Calculated properties

1. ErBi/Si(001) Schottky junction: r2SCAN with HSE06 band edges (remark: this method failed its lab check; 4f levels left out) E_c − E_F at the interface 0.39 eV, E_F − E_v at the interface 0.73 eV
2. PdIn on GaAs(110): r2SCAN with HSE06 band edges (remark: this method failed a lab check: a barrier's change between two contacts on one III–V crystal; this method failed a lab check: a barrier's change between two nitrides or other such compounds on Si or Ge) E_c − E_F at the interface 0.71 eV, E_F − E_v at the interface 0.51 eV
3. PdSn/H-terminated diamond(001) Schottky junction: r2SCAN with HSE06 band edges (remark: this method failed its lab check) E_c − E_F at the interface 4.91 eV, E_F − E_v at the interface 0.39 eV
4. P-6m2 WC(10-11) deposited on R-3m La2GeI2(0001): r2SCAN+rVV10 with HSE06 band edges (remark: this method failed a lab check: a barrier's change between two metals on one substrate) E_c − E_F at the interface -0.08 eV, E_F − E_v at the interface 0.71 eV